Relaxed structures from a DFT study of interstitial Al at the perfect screw dislocation in Si (Fd-3m)

They can include metastable forms and reference structures, such as a clean host or a free molecule. Learned potentials proposed many of the starting structures, and made any amorphous part.

The defect in the dipole's cell (AlSi576, charge +1), relaxed in r2SCAN:
577
Lattice="20.3435 -18.8596 1.9249 19.8426 18.8596 -1.9245 0 0 15.3992" pbc="T T T"
Si 28.89 9.815 -0.962
Si 13.285 8.963 -0.686
Si 26.656 9.074 -0.732
Si 13.278 6.608 -0.622
Si 24.413 13.01 -0.577
Si 17.761 5.877 -0.458
Si 24.431 5.932 -0.536
Si 19.972 9.041 -0.492
Si 15.504 9.773 -0.549
Si 22.193 9.846 -0.536
Si 15.505 12.131 -0.516
Si 22.19 12.204 -0.485
Si 19.978 6.685 -0.449
Si 17.723 12.934 -0.442
Si 17.786 3.523 -0.317
Si 17.703 15.288 -0.31
Si 19.914 16.106 -0.291
Si 15.73 0.363 -0.025
Si 22.252 0.422 -0.033
Si 39.066 0.388 0.012
Si 19.855 18.457 -0.044
Si 13.566 -0.453 0.05
Si 5.599 0.442 0.08
Si 24.639 -3.497 0.405
Si 13.502 -2.812 0.36
Si 5.487 2.787 0.358
Si 34.521 3.473 0.384
Si 26.877 -2.713 0.55
Si 32.29 2.661 0.499
Si 11.317 -3.702 0.643
Si 7.718 3.51 0.609
Si 11.306 -6.021 0.716
Si 7.71 5.885 0.705
Si 29.145 -6.668 0.848
Al 28.986 0.316 0.79
Si 30.019 6.654 0.828
Si 29.144 -9.034 0.924
Si 30.019 9.018 0.91
Si 9.054 -6.685 1.04
Si 9.926 9.016 0.975
Si 27.783 5.934 1.132
Si 9.925 6.652 1.053
Si 31.357 -5.89 1.19
Si 27.767 3.584 1.21
Si 12.161 9.761 1.192
Si 25.544 9.852 1.234
Si 31.347 -3.507 1.297
Si 14.409 5.843 1.348
Si 25.545 12.216 1.298
Si 6.764 -2.664 1.377
Si 12.202 2.678 1.352
Si 16.63 6.646 1.441
Si 23.319 6.709 1.403
Si 16.626 9.002 1.391
Si 23.317 9.066 1.371
Si 18.846 9.807 1.433
Si 14.381 12.913 1.397
Si 4.546 -3.487 1.498
Si 33.584 -2.803 1.536
Si 25.557 2.792 1.521
Si 14.422 3.485 1.495
Si 21.099 5.907 1.484
Si 18.84 12.162 1.476
Si 21.058 12.968 1.464
Si 10.284 -0.55 1.603
Si 18.91 2.736 1.642
Si 21.12 3.552 1.619
Si 21.031 15.322 1.604
Si 33.472 -0.462 1.824
Si 23.365 -0.384 1.916
Si 2.201 0.418 1.906
Si 12.403 0.354 1.884
Si 18.969 0.387 1.918
Si 25.546 0.447 1.861
Si 35.699 0.362 1.915
Si 16.768 -0.433 1.962
Si 6.678 -0.339 2.026
Si 19.16 -16.12 2.179
Si 21.371 -15.304 2.201
Si 21.276 -3.539 2.215
Si 16.827 -2.786 2.189
Si 21.349 -12.949 2.332
Si 19.087 -6.7 2.339
Si 14.615 -3.592 2.291
Si 23.489 -2.725 2.268
Si 35.653 2.705 2.261
Si 4.362 3.576 2.284
Si 16.88 -12.22 2.369
Si 23.567 -12.145 2.409
Si 16.873 -9.861 2.421
Si 23.566 -9.787 2.443
Si 19.096 -9.056 2.381
Si 14.628 -5.947 2.419
Si 21.306 -5.893 2.353
Si 14.653 -13.023 2.456
Si 25.791 -6.623 2.521
Si 10.153 -2.774 2.511
Si 12.411 -9.097 2.617
Si 25.786 -8.98 2.582
Si 12.413 -6.747 2.627
Si 28.049 -3.488 2.614
Si 31.153 3.476 2.561
Si 28.03 -5.861 2.714
Si 8.812 2.869 2.655
Si 31.148 5.845 2.689
Si 8.711 0.563 2.932
Si 28.894 9.821 2.89
Si 7.934 -5.867 3.032
Si 11.057 5.85 3.045
Si 32.51 -6.747 3.11
Si 28.908 2.858 3.109
Si 26.67 6.684 3.121
Si 26.668 9.052 3.122
Si 7.946 -3.498 3.153
Si 28.784 0.532 3.22
Si 11.059 3.483 3.184
Si 13.282 6.632 3.23
Si 13.279 8.994 3.165
Si 30.256 -2.769 3.269
Si 24.44 5.928 3.32
Si 15.504 9.78 3.3
Si 22.19 9.839 3.31
Si 15.501 12.136 3.331
Si 24.408 13 3.26
Si 17.753 5.87 3.389
Si 19.972 6.679 3.398
Si 19.969 9.035 3.355
Si 22.188 12.196 3.361
Si 17.719 12.941 3.407
Si 34.714 -3.591 3.455
Si 3.397 -2.717 3.48
Si 15.561 2.697 3.476
Si 17.776 3.514 3.528
Si 24.454 3.575 3.455
Si 17.699 15.296 3.54
Si 36.927 -2.784 3.554
Si 22.243 2.767 3.561
Si 19.91 16.109 3.562
Si 3.246 -0.377 3.818
Si 26.701 -0.369 3.812
Si 36.88 -0.432 3.785
Si 15.598 0.355 3.835
Si 22.301 0.417 3.83
Si 39.086 0.387 3.833
Si 19.842 18.459 3.825
Si 13.374 -0.461 3.933
Si 20.106 -0.404 3.857
Si 5.409 0.438 3.897
Si 32.51 0.361 3.881
Si 22.496 -16.092 4.1
Si 18.03 -15.344 4.135
Si 17.948 -3.57 4.129
Si 20.16 -2.754 4.11
Si 13.487 -2.805 4.209
Si 5.474 2.796 4.209
Si 34.526 3.49 4.25
Si 18.005 -12.987 4.273
Si 24.688 -12.93 4.336
Si 20.226 -12.18 4.265
Si 20.218 -9.823 4.308
Si 15.753 -6.728 4.331
Si 22.433 -6.662 4.304
Si 17.971 -5.925 4.258
Si 24.626 -3.499 4.259
Si 30.445 -0.601 4.317
Si 13.538 -12.246 4.431
Si 15.756 -9.085 4.362
Si 22.441 -9.02 4.353
Si 24.655 -5.858 4.404
Si 26.847 -2.695 4.398
Si 32.306 2.682 4.392
Si 26.91 -12.149 4.508
Si 13.536 -9.891 4.496
Si 26.91 -9.794 4.523
Si 11.256 -3.529 4.457
Si 7.658 3.686 4.495
Si 11.264 -5.904 4.551
Si 7.669 6.005 4.571
Si 29.151 -6.688 4.703
Si 30.018 6.653 4.682
Si 29.14 -9.046 4.771
Si 9.93 9.024 4.828
Si 30.02 9.016 4.758
Si 9.05 -6.673 4.896
Si 9.921 6.666 4.898
Si 31.407 -6.038 5.029
Si 27.796 5.902 5.027
Si 31.425 -3.723 5.118
Si 27.795 3.536 5.136
Si 12.164 9.761 5.072
Si 25.534 9.86 5.07
Si 25.533 12.218 5.143
Si 6.773 -2.695 5.196
Si 12.211 2.648 5.228
Si 14.406 5.831 5.194
Si 16.626 9.001 5.239
Si 23.313 9.065 5.218
Si 4.552 -3.502 5.336
Si 14.429 3.469 5.346
Si 21.095 5.907 5.329
Si 16.627 6.642 5.29
Si 23.314 6.708 5.25
Si 18.847 9.807 5.279
Si 18.844 12.164 5.321
Si 14.389 12.908 5.256
Si 21.063 12.973 5.31
Si 33.604 -2.813 5.39
Si 25.571 2.786 5.389
Si 21.041 15.33 5.449
Si 8.689 0.532 5.452
Si 18.905 2.737 5.485
Si 21.116 3.552 5.463
Si 33.686 -0.453 5.705
Si 6.571 -0.372 5.731
Si 18.973 0.385 5.731
Si 25.632 0.444 5.725
Si 16.78 -0.435 5.758
Si 23.425 -0.376 5.787
Si 2.203 0.418 5.801
Si 35.847 0.363 5.774
Si 12.294 0.323 5.877
Si 19.165 -16.123 6.021
Si 21.377 -15.312 6.045
Si 16.823 -2.785 6.028
Si 14.613 -3.594 6.135
Si 21.282 -3.533 6.071
Si 23.496 -2.719 6.128
Si 35.682 2.703 6.105
Si 4.359 3.575 6.139
Si 21.353 -12.957 6.179
Si 16.885 -12.21 6.223
Si 19.098 -9.051 6.233
Si 19.089 -6.695 6.194
Si 21.309 -5.888 6.206
Si 14.664 -13.013 6.321
Si 23.572 -12.155 6.258
Si 16.877 -9.854 6.274
Si 23.564 -9.799 6.292
Si 14.63 -5.949 6.259
Si 12.408 -9.089 6.44
Si 25.791 -9.019 6.426
Si 12.407 -6.732 6.429
Si 25.784 -6.658 6.366
Si 28.013 -3.519 6.437
Si 8.821 2.755 6.362
Si 31.129 3.482 6.429
Si 10.162 -2.884 6.502
Si 31.138 5.852 6.546
Si 28.012 -5.882 6.559
Si 28.889 9.818 6.736
Si 10.263 -0.578 6.781
Si 30.414 -0.626 6.765
Si 7.917 -5.865 6.887
Si 11.041 5.844 6.889
Si 26.644 6.737 6.949
Si 32.516 -6.749 7.009
Si 7.915 -3.499 7.029
Si 30.268 -2.932 6.971
Si 11.028 3.477 7.006
Si 13.288 8.958 7.015
Si 26.653 9.084 6.959
Si 28.921 2.754 7.06
Si 13.279 6.604 7.078
Si 24.411 13.012 7.113
Si 17.759 5.878 7.238
Si 24.433 5.932 7.167
Si 19.976 6.686 7.245
Si 19.971 9.042 7.205
Si 15.505 9.77 7.151
Si 22.193 9.847 7.158
Si 15.509 12.127 7.184
Si 22.189 12.205 7.212
Si 34.724 -3.598 7.307
Si 3.414 -2.716 7.321
Si 15.576 2.706 7.333
Si 24.442 3.577 7.303
Si 17.726 12.932 7.258
Si 36.932 -2.786 7.414
Si 22.23 2.769 7.407
Si 17.786 3.524 7.378
Si 17.707 15.287 7.39
Si 19.917 16.105 7.409
Si 32.436 0.321 7.593
Si 13.565 -0.453 7.745
Si 3.373 -0.374 7.678
Si 20.066 -0.403 7.697
Si 26.668 -0.375 7.736
Si 36.902 -0.436 7.678
Si 15.729 0.365 7.668
Si 22.268 0.418 7.659
Si 39.083 0.389 7.706
Si 19.858 18.457 7.658
Si 5.597 0.442 7.779
Si 22.491 -16.089 7.958
Si 18.047 -15.336 7.982
Si 17.938 -3.565 7.976
Si 20.149 -2.753 7.957
Si 28.794 0.535 7.979
Si 18.016 -12.982 8.121
Si 20.234 -12.177 8.112
Si 17.964 -5.921 8.108
Si 24.64 -3.506 8.108
Si 13.502 -2.811 8.058
Si 5.486 2.786 8.058
Si 34.533 3.474 8.085
Si 24.689 -12.929 8.195
Si 20.223 -9.822 8.156
Si 15.752 -9.081 8.213
Si 22.444 -9.019 8.201
Si 15.744 -6.724 8.183
Si 22.435 -6.663 8.153
Si 24.658 -5.864 8.249
Si 32.315 2.65 8.206
Si 13.528 -12.228 8.283
Si 13.524 -9.864 8.345
Si 11.317 -3.701 8.341
Si 26.862 -2.699 8.256
Si 7.717 3.508 8.309
Si 26.904 -12.13 8.407
Si 26.907 -9.78 8.402
Si 11.306 -6.02 8.414
Si 7.71 5.883 8.405
Si 30.014 6.676 8.532
Si 29.144 -9.042 8.625
Si 29.148 -6.679 8.551
Si 30.021 9.035 8.612
Si 9.054 -6.683 8.738
Si 9.927 9.01 8.677
Si 9.925 6.648 8.754
Si 31.376 -5.945 8.892
Si 27.748 3.687 8.924
Si 27.762 6.009 8.851
Si 12.166 9.744 8.9
Si 25.535 9.872 8.922
Si 31.387 -3.586 8.981
Si 14.409 5.843 9.05
Si 25.541 12.229 8.991
Si 6.763 -2.664 9.075
Si 12.202 2.678 9.051
Si 16.63 6.645 9.141
Si 23.311 6.716 9.097
Si 16.627 9.001 9.092
Si 23.313 9.073 9.068
Si 18.847 9.806 9.132
Si 14.386 12.905 9.1
Si 4.545 -3.485 9.193
Si 33.602 -2.814 9.234
Si 25.565 2.793 9.229
Si 14.423 3.486 9.194
Si 21.093 5.91 9.179
Si 18.841 12.161 9.177
Si 21.058 12.969 9.163
Si 10.285 -0.549 9.301
Si 18.904 2.738 9.338
Si 21.113 3.555 9.313
Si 21.031 15.322 9.305
Si 33.543 -0.465 9.503
Si 23.34 -0.378 9.632
Si 2.203 0.418 9.607
Si 12.404 0.354 9.582
Si 18.962 0.388 9.604
Si 25.513 0.437 9.572
Si 35.749 0.361 9.607
Si 16.763 -0.432 9.654
Si 6.677 -0.339 9.726
Si 19.167 -16.119 9.876
Si 21.376 -15.302 9.899
Si 21.275 -3.538 9.915
Si 16.826 -2.784 9.887
Si 21.351 -12.948 10.031
Si 19.087 -6.699 10.039
Si 14.615 -3.589 9.99
Si 23.485 -2.719 9.965
Si 35.674 2.705 9.954
Si 4.363 3.576 9.985
Si 16.885 -12.217 10.069
Si 23.568 -12.145 10.109
Si 16.876 -9.859 10.121
Si 23.566 -9.788 10.142
Si 19.098 -9.055 10.081
Si 14.63 -5.943 10.118
Si 21.306 -5.892 10.052
Si 14.662 -13.022 10.158
Si 25.789 -6.625 10.221
Si 10.154 -2.772 10.209
Si 31.158 3.496 10.237
Si 12.414 -9.088 10.317
Si 25.785 -8.982 10.282
Si 12.415 -6.74 10.326
Si 28.04 -3.492 10.297
Si 28.026 -5.864 10.411
Si 8.812 2.868 10.355
Si 31.154 5.86 10.381
Si 28.823 0.567 10.49
Si 8.71 0.562 10.631
Si 28.891 9.836 10.59
Si 7.934 -5.863 10.729
Si 11.059 5.848 10.747
Si 32.52 -6.769 10.819
Si 28.912 2.883 10.765
Si 26.636 6.76 10.808
Si 26.652 9.105 10.821
Si 7.946 -3.495 10.851
Si 30.272 -2.824 10.901
Si 11.06 3.482 10.885
Si 13.284 6.63 10.936
Si 13.28 8.992 10.875
Si 24.428 5.944 11.017
Si 15.506 9.778 11.003
Si 22.19 9.842 11.01
Si 15.502 12.134 11.036
Si 24.409 13 10.963
Si 24.437 3.588 11.139
Si 17.753 5.87 11.09
Si 19.971 6.68 11.097
Si 19.969 9.036 11.056
Si 22.187 12.198 11.062
Si 17.72 12.939 11.11
Si 34.721 -3.599 11.155
Si 3.398 -2.719 11.18
Si 15.56 2.698 11.176
Si 17.774 3.515 11.228
Si 17.698 15.295 11.245
Si 36.932 -2.788 11.257
Si 22.228 2.776 11.259
Si 19.908 16.108 11.265
Si 3.245 -0.379 11.521
Si 36.89 -0.435 11.492
Si 26.793 -0.317 11.478
Si 15.599 0.356 11.533
Si 22.25 0.425 11.516
Si 32.574 0.379 11.526
Si 39.093 0.386 11.54
Si 19.838 18.458 11.534
Si 13.375 -0.459 11.632
Si 20.072 -0.403 11.552
Si 5.409 0.437 11.598
Si 30.486 -0.587 11.685
Si 22.497 -16.092 11.8
Si 18.044 -15.34 11.834
Si 17.946 -3.57 11.828
Si 20.155 -2.753 11.808
Si 13.488 -2.802 11.909
Si 5.473 2.796 11.91
Si 34.543 3.497 11.938
Si 18.013 -12.984 11.972
Si 24.688 -12.93 12.036
Si 20.232 -12.175 11.966
Si 20.223 -9.818 12.008
Si 15.754 -6.725 12.031
Si 22.439 -6.652 12.002
Si 17.971 -5.924 11.957
Si 24.639 -3.472 11.95
Si 13.543 -12.236 12.126
Si 15.759 -9.081 12.061
Si 22.446 -9.012 12.052
Si 24.662 -5.839 12.1
Si 26.864 -2.655 12.082
Si 32.326 2.691 12.052
Si 26.91 -12.15 12.208
Si 13.54 -9.884 12.195
Si 26.91 -9.795 12.222
Si 11.257 -3.524 12.156
Si 7.658 3.686 12.195
Si 11.266 -5.898 12.251
Si 7.67 6.005 12.271
Si 29.149 -6.69 12.398
Si 30.017 6.669 12.368
Si 29.14 -9.048 12.47
Si 9.93 9.026 12.528
Si 30.021 9.028 12.454
Si 9.05 -6.662 12.596
Si 9.922 6.667 12.599
Si 31.404 -6.037 12.723
Si 27.767 3.635 12.744
Si 27.774 5.975 12.681
Si 31.418 -3.719 12.797
Si 12.159 9.776 12.775
Si 25.53 9.871 12.784
Si 6.773 -2.695 12.897
Si 12.212 2.648 12.929
Si 14.408 5.829 12.898
Si 16.627 8.999 12.941
Si 23.31 9.071 12.921
Si 25.532 12.225 12.852
Si 4.552 -3.502 13.037
Si 14.431 3.468 13.049
Si 21.092 5.91 13.031
Si 16.629 6.641 12.992
Si 23.308 6.715 12.951
Si 18.848 9.806 12.981
Si 18.845 12.163 13.023
Si 14.384 12.913 12.957
Si 21.064 12.972 13.012
Si 33.597 -2.817 13.082
Si 25.566 2.807 13.066
Si 8.691 0.532 13.152
Si 18.899 2.738 13.186
Si 21.108 3.556 13.164
Si 21.042 15.329 13.151
Si 25.553 0.443 13.335
Si 33.669 -0.457 13.39
Si 6.573 -0.372 13.431
Si 18.962 0.387 13.436
Si 16.773 -0.434 13.461
Si 23.353 -0.37 13.469
Si 2.201 0.416 13.506
Si 35.836 0.362 13.476
Si 12.298 0.323 13.578
Si 19.169 -16.123 13.724
Si 21.38 -15.312 13.747
Si 16.822 -2.784 13.729
Si 14.612 -3.593 13.835
Si 21.281 -3.532 13.768
Si 23.493 -2.709 13.819
Si 35.677 2.703 13.803
Si 4.359 3.576 13.84
Si 21.355 -12.956 13.88
Si 16.889 -12.207 13.921
Si 19.1 -9.048 13.933
Si 19.09 -6.693 13.893
Si 21.309 -5.886 13.904
Si 28.353 0.559 13.861
Si 14.669 -13.008 14.014
Si 23.574 -12.153 13.958
Si 16.879 -9.851 13.973
Si 23.565 -9.796 13.991
Si 14.631 -5.946 13.959
Si 12.409 -9.083 14.137
Si 25.792 -9.015 14.124
Si 12.408 -6.727 14.128
Si 25.785 -6.652 14.061
Si 28.006 -3.513 14.107
Si 8.821 2.755 14.062
Si 31.142 3.474 14.083
Si 10.163 -2.883 14.203
Si 30.438 -0.605 14.211
Si 31.131 5.847 14.229
Si 28.012 -5.877 14.251
Si 10.265 -0.578 14.482
Si 7.917 -5.862 14.59
Si 30.244 -2.894 14.628
Si 28.898 2.79 14.608
Si 11.041 5.845 14.588
Si 32.504 -6.727 14.715
Si 7.916 -3.497 14.731
Si 11.028 3.478 14.707
Si 26.648 6.723 14.652
Si 34.71 -3.592 15.009
Si 3.416 -2.719 15.023
Si 15.577 2.704 15.035
Si 24.438 3.577 14.991
Si 36.921 -2.783 15.116
Si 22.226 2.771 15.106
Si 32.396 0.337 15.276
Si 3.376 -0.375 15.379
Si 20.055 -0.403 15.404
Si 26.632 -0.398 15.366
Si 36.876 -0.434 15.389
Si 22.491 -16.09 15.661
Si 18.045 -15.337 15.683
Si 17.938 -3.566 15.676
Si 20.149 -2.753 15.657
Si 18.015 -12.982 15.821
Si 20.233 -12.177 15.812
Si 17.963 -5.922 15.807
Si 24.69 -12.928 15.895
Si 20.224 -9.821 15.856
Si 15.75 -9.083 15.912
Si 22.446 -9.016 15.9
Si 15.743 -6.726 15.882
Si 22.438 -6.659 15.852
Si 24.663 -5.859 15.946
Si 13.524 -12.232 15.975
Si 13.521 -9.867 16.041
Si 26.905 -12.127 16.106
Si 26.908 -9.776 16.1
